Relaxed structures from a DFT study of the step RuCp2 → C10H9Ru* + H* (RuCp2 dissociates at a C-H bond of a ring) on bare Ru(0001)

They can include metastable forms, forms that only their symmetry keeps from distorting, and reference structures, such as a clean host or a free molecule. Many lattices were held, and may come from another functional. Learned potentials proposed many of the starting structures, and made any amorphous part.

A slab (10 C, 10 H and 65 Ru atoms), relaxed in r2SCAN+rVV10 with the first 32 atoms held:
85
Lattice="10.788 0 0 -5.394 9.3427 0 0 0 23" pbc="T T F"
Ru 0 1.557 4.75
Ru 2.697 1.557 4.75
Ru 5.394 1.557 4.75
Ru 8.091 1.557 4.75
Ru -1.348 3.893 4.75
Ru 1.349 3.893 4.75
Ru 4.046 3.893 4.75
Ru 6.743 3.893 4.75
Ru -2.697 6.229 4.75
Ru 0 6.229 4.75
Ru 2.697 6.229 4.75
Ru 5.394 6.229 4.75
Ru -4.045 8.564 4.75
Ru -1.348 8.564 4.75
Ru 1.349 8.564 4.75
Ru 4.046 8.564 4.75
Ru 1.349 0.779 6.876
Ru 4.045 0.779 6.876
Ru 6.743 0.779 6.876
Ru 9.44 0.779 6.876
Ru 0 3.114 6.876
Ru 2.697 3.114 6.876
Ru 5.394 3.114 6.876
Ru 8.091 3.114 6.876
Ru -1.348 5.45 6.876
Ru 1.349 5.45 6.876
Ru 4.046 5.45 6.876
Ru 6.743 5.45 6.876
Ru -2.697 7.786 6.876
Ru 0 7.786 6.876
Ru 2.697 7.786 6.876
Ru 5.394 7.786 6.876
Ru 0.007 1.551 9.003
Ru 2.703 1.556 8.995
Ru 5.405 1.551 8.999
Ru 8.099 1.558 8.999
Ru -1.343 3.884 8.995
Ru 1.359 3.883 8.994
Ru 4.055 3.889 8.998
Ru 6.755 3.888 8.988
Ru -2.686 6.225 8.995
Ru -0.001 6.225 8.988
Ru 2.705 6.228 8.999
Ru 5.403 6.227 8.989
Ru -4.042 8.561 8.992
Ru -1.343 8.551 8.989
Ru 1.345 8.555 8.984
Ru 4.058 8.558 9.003
Ru 1.357 0.773 11.045
Ru 4.013 0.801 11.031
Ru 9.478 0.797 11.04
Ru 0.004 3.115 11.044
Ru 2.707 3.115 11.042
Ru 5.389 3.14 11.033
Ru 8.105 3.131 11.04
Ru 1.356 5.4 11.029
Ru 4.067 5.426 11.033
Ru 6.733 5.443 11.049
Ru 5.423 7.777 11.039
Ru 6.756 0.782 11.07
Ru -1.344 5.43 11.063
Ru -2.707 7.788 11.062
Ru 2.708 7.789 11.07
Ru 0.02 7.791 11.152
H -1.366 6.989 12.134
C 1.159 8.459 12.742
C 6.519 0.452 13.423
H 5.713 1.176 13.352
H 2.509 6.695 13.356
C 2.291 7.757 13.426
C 7.532 0.496 14.44
H -2.122 7.774 14.4
C 2.841 8.609 14.442
H -0.566 5.606 14.723
Ru 0.716 8.211 14.844
H 7.718 1.336 15.095
H 3.658 8.346 15.099
C -1.366 7.647 15.166
C -0.539 6.497 15.336
C -0.987 8.616 16.146
H 3.969 0.254 16.269
C 0.355 6.752 16.423
H 1.108 6.074 16.799
C 0.076 8.062 16.922
H 0.587 8.553 17.739

A slab (10 C, 10 H and 65 Ru atoms), relaxed in rev-vdW-DF2 with the first 32 atoms held:
85
Lattice="10.788 0 0 -5.394 9.3427 0 0 0 23" pbc="T T F"
Ru 0 1.557 4.75
Ru 2.697 1.557 4.75
Ru 5.394 1.557 4.75
Ru 8.091 1.557 4.75
Ru -1.348 3.893 4.75
Ru 1.349 3.893 4.75
Ru 4.046 3.893 4.75
Ru 6.743 3.893 4.75
Ru -2.697 6.229 4.75
Ru 0 6.229 4.75
Ru 2.697 6.229 4.75
Ru 5.394 6.229 4.75
Ru -4.045 8.564 4.75
Ru -1.348 8.564 4.75
Ru 1.349 8.564 4.75
Ru 4.046 8.564 4.75
Ru 1.349 0.779 6.876
Ru 4.045 0.779 6.876
Ru 6.743 0.779 6.876
Ru 9.44 0.779 6.876
Ru 0 3.114 6.876
Ru 2.697 3.114 6.876
Ru 5.394 3.114 6.876
Ru 8.091 3.114 6.876
Ru -1.348 5.45 6.876
Ru 1.349 5.45 6.876
Ru 4.046 5.45 6.876
Ru 6.743 5.45 6.876
Ru -2.697 7.786 6.876
Ru 0 7.786 6.876
Ru 2.697 7.786 6.876
Ru 5.394 7.786 6.876
Ru 0.005 1.551 9.018
Ru 2.704 1.556 9.01
Ru 5.402 1.551 9.016
Ru 8.098 1.558 9.015
Ru -1.344 3.885 9.011
Ru 1.358 3.887 9.01
Ru 4.054 3.89 9.015
Ru 6.753 3.889 9.004
Ru -2.689 6.225 9.01
Ru -0.001 6.225 9.004
Ru 2.702 6.228 9.016
Ru 5.402 6.227 9.005
Ru -4.044 8.561 9.008
Ru -1.344 8.554 9.004
Ru 1.345 8.555 9.003
Ru 4.056 8.56 9.018
Ru 1.356 0.774 11.08
Ru 4.013 0.8 11.066
Ru 6.756 0.785 11.109
Ru 9.475 0.797 11.074
Ru 0.003 3.115 11.079
Ru 2.705 3.115 11.078
Ru 5.39 3.138 11.069
Ru 8.101 3.129 11.075
Ru -1.345 5.43 11.097
Ru 1.354 5.402 11.065
Ru 4.065 5.428 11.069
Ru 6.732 5.443 11.085
Ru -2.708 7.79 11.096
Ru 2.711 7.788 11.109
Ru 5.42 7.777 11.074
Ru 0.018 7.789 11.186
H -1.376 6.99 12.188
C 1.173 8.446 12.778
H 5.716 1.17 13.397
H 2.527 6.669 13.402
C 6.532 0.444 13.463
C 2.312 7.739 13.466
C 7.548 0.487 14.484
H -2.158 7.986 14.512
C 2.861 8.596 14.486
H -0.739 5.686 14.613
Ru 0.729 8.194 14.882
H 7.737 1.334 15.142
H 3.687 8.331 15.146
C -1.382 7.749 15.241
C -0.63 6.531 15.294
C -0.901 8.616 16.279
C 0.318 6.64 16.367
H 4.124 0.275 16.498
H 1.038 5.879 16.665
C 0.149 7.929 16.975
H 0.723 8.321 17.814

A slab (10 C, 10 H and 65 Ru atoms), relaxed in PBEsol with the first 32 atoms held:
85
Lattice="10.788 0 0 -5.394 9.3427 0 0 0 23" pbc="T T F"
Ru 0 1.557 4.75
Ru 2.697 1.557 4.75
Ru 5.394 1.557 4.75
Ru 8.091 1.557 4.75
Ru -1.348 3.893 4.75
Ru 1.349 3.893 4.75
Ru 4.046 3.893 4.75
Ru 6.743 3.893 4.75
Ru -2.697 6.229 4.75
Ru 0 6.229 4.75
Ru 2.697 6.229 4.75
Ru 5.394 6.229 4.75
Ru -4.045 8.564 4.75
Ru -1.348 8.564 4.75
Ru 1.349 8.564 4.75
Ru 4.046 8.564 4.75
Ru 1.349 0.779 6.876
Ru 4.045 0.779 6.876
Ru 6.743 0.779 6.876
Ru 9.44 0.779 6.876
Ru 0 3.114 6.876
Ru 2.697 3.114 6.876
Ru 5.394 3.114 6.876
Ru 8.091 3.114 6.876
Ru -1.348 5.45 6.876
Ru 1.349 5.45 6.876
Ru 4.046 5.45 6.876
Ru 6.743 5.45 6.876
Ru -2.697 7.786 6.876
Ru 0 7.786 6.876
Ru 2.697 7.786 6.876
Ru 5.394 7.786 6.876
Ru 0.006 1.551 8.994
Ru 2.703 1.555 8.987
Ru 5.404 1.551 8.995
Ru 8.098 1.557 8.993
Ru -1.344 3.885 8.988
Ru 1.358 3.885 8.986
Ru 4.055 3.889 8.991
Ru 6.754 3.888 8.981
Ru -2.688 6.225 8.987
Ru 0 6.225 8.983
Ru 2.703 6.228 8.995
Ru 5.403 6.227 8.982
Ru -4.043 8.561 8.985
Ru -1.343 8.553 8.984
Ru 1.346 8.555 8.979
Ru 4.056 8.559 8.996
Ru 1.356 0.774 11.032
Ru 4.01 0.801 11.021
Ru 9.477 0.798 11.027
Ru 0.003 3.115 11.031
Ru 2.705 3.115 11.028
Ru 5.388 3.141 11.022
Ru 8.103 3.13 11.028
Ru -1.345 5.432 11.049
Ru 1.354 5.399 11.02
Ru 4.067 5.426 11.022
Ru 6.731 5.443 11.036
Ru -2.707 7.788 11.05
Ru 5.421 7.776 11.026
Ru 6.754 0.783 11.068
Ru 0.016 7.788 11.139
Ru 2.707 7.787 11.067
H -1.371 6.994 12.125
C 1.181 8.455 12.701
H 5.736 1.187 13.32
H 2.538 6.678 13.323
C 6.562 0.464 13.371
C 2.337 7.756 13.372
C 7.602 0.517 14.366
C 2.911 8.625 14.367
H -2.045 7.874 14.491
H -0.514 5.665 14.749
Ru 0.817 8.25 14.817
H 7.81 1.374 15.009
H 3.754 8.368 15.011
C -1.251 7.733 15.229
C -0.439 6.565 15.364
C -0.803 8.701 16.186
H 4.175 0.356 16.332
C 0.517 6.804 16.406
H 1.279 6.105 16.751
C 0.289 8.126 16.914
H 0.854 8.611 17.711
